Simulation summary

Formula & Space group & Case & Theory & Remark & Displacement d$_{max}$ of the most displaced host atom [Å] \\
\hline
hexagonal Al$_{3}$Rh$_{2}$Hf$_{3}$ & #189 & neutral H interstitial (H$_\text{i}$), 24-atom cell & DFT (r2SCAN) & - & 0.259 \\
orthorhombic GaBa$_{4}$O & #31 & neutral Ba vacancy (V$_\text{Ba}$) (13-fold site), 24-atom cell & DFT (r2SCAN) & - & 3.210 \\
triclinic Ag$_{3}$SbF$_{12}$ & #2 & neutral native F interstitial (F$_\text{i}$), 32-atom cell & DFT (r2SCAN) & - & 1.080 \\
orthorhombic ordered In$_{0.25}$Al$_{0.75}$As & #24 & neutral Li interstitial (Li$_\text{i}$), 32-atom cell & DFT (r2SCAN) & - & 0.095 \\
SrCu2B2O6 & I4/mcm & neutral F interstitial, 44-atom cell & DFT (r2SCAN) & not the ground state & 0.758 \\
tetragonal AuPt$_{8}$ & #139 & neutral O interstitial (O$_\text{i}$), 27-atom cell & DFT (r2SCAN) & - & 0.251 \\
trigonal TiNaKF$_{6}$ & #149 & neutral F vacancy (V$_\text{F}$), 27-atom cell & DFT (r2SCAN) & - & 0.339 \\
cubic GaRh$_{7}$ & #225 & neutral B interstitial (B$_\text{i}$), 32-atom cell & DFT (r2SCAN) & - & 0.214 \\
cubic Sc$_{3}$SiC & #221 & neutral O interstitial (O$_\text{i}$), 40-atom cell & DFT (r2SCAN) & - & 0.311 \\
UOSe & P4/nmm & neutral Li interstitial, 24-atom cell & DFT (PBEsol) & - & 0.119 \\
orthorhombic In$_{5}$Ir & #51 & neutral In vacancy (V$_\text{In}$) (site 3 of 4), 24-atom cell & DFT (r2SCAN) & - & 0.355 \\
double perovskite Ca2FeOsO6 & P21/c & neutral F interstitial, 40-atom cell & DFT (r2SCAN) & doubtful & 1.076 \\